Computed values

Calculations on Co3Cu4Pt (space group P3m1) with SevenNet-0 (machine-learned potential) yield a heat of formation of 0.06 eV per atom.
With SevenNet-l3i5 (machine-learned potential), we obtain for NaHTa2O6 (space group R3) a heat of formation of -2.21 eV per atom.